Na5Ca2Al(PO4)4 (space group Cc) by DFT (r2SCAN) -> G-modulus 33 GPa, tensile modulus 82 GPa